Simulation summary

At the r2SCAN+D3(BJ)-ATM level, Cs2NaLi3F6 (space group C2) (remark: doubtful: the cell and its end members may not have kept one structure) shows an E_mix (ref. CsNa2F3 and CsLi2F3, both Immm) of 3.682 meV/atom. According to DFT-LDA, Cs2Na3LiF6 (space group C2) (remark: doubtful: it includes the strain energy of another functional's geometry) has an E_mix (ref. CsNa2F3 and CsLi2F3, both Immm) of 8.673 meV/atom.